DFT results

rutile GeO$_{2}$ (space group P4$_{2}$/mnm, no. 136), point defect Tc$_\text{Ge}$, charge +2, spin 1/2, about D2h symmetry, nucleus: Ge with 6 O at 1.85 to 1.99 Å, 3.5 Å from the atom with the most spin, mean of 4 alike by HSE (remark: the sign means little, as η is near 1) → ⁷³Ge quadrupolar coupling constant -21.6 MHz, EFG asymmetry (V$_{xx}$ − V$_{yy}$)/V$_{zz}$ 0.96